With GGA-PBEsol, we obtain for orthorhombic intermetallic MgPd3 in Pmmn, orthorhombic (P = 6 GPa) a V/N of 14.4 Å3/atom. Calculations on orthorhombic sodium tungsten fluoride (Na2WF6) in Immm, orthorhombic with GGA-PBEsol yield a V/N of 12.1 Å3/atom. With r2SCAN meta-GGA, we obtain for monoclinic yttrium zinc tin oxide (Y2ZnSnO6) in C2/m, monoclinic a V/N of 12.4 Å3/atom. Calculations on tetragonal intermetallic Au2CuIn in P4/mmm, tetragonal with GGA-PBEsol yield a V/N of 16.6 Å3/atom. Calculations on orthorhombic vanadium tantalum niobium oxide (V2TaNbO8) in Cmm2, orthorhombic (AFM, alternating (110) planes) with GGA-PBEsol yield a V/N of 10.8 Å3/atom. With r²SCAN+D3(BJ), we obtain for monoclinic bismuth aluminum oxide (BiAlO3) in P2_1/m, monoclinic a V/N of 12.9 Å3/atom. With rVV10, we obtain for triclinic Si10H16O5 in P1, triclinic (P = 2 GPa) a V/N of 12.1 Å3/atom. Calculations on Ni5GaP in P4/mmm (-0.8% biaxial strain in the (100) plane) with r2SCAN meta-GGA yield a V/N of 11.2 Å3/atom. Calculations on rhombohedral Be3Zn4S5Se2 in R3m, rhombohedral with r2SCAN meta-GGA yield a V/N of 18.2 Å3/atom. Calculations on trigonal HfV2SiC4 in P3m1, trigonal (P = 8 GPa) with GGA-PBEsol yield a V/N of 11.4 Å3/atom. With PET-OMat-S (machine-learned potential), we obtain for Ta4ReWMnCr in Pmm2 a V/N of 15.8 Å3/atom. With r²SCAN+rVV10, we obtain for trigonal HfW2Se4Te2 in P3m1, trigonal a V/N of 23.4 Å3/atom.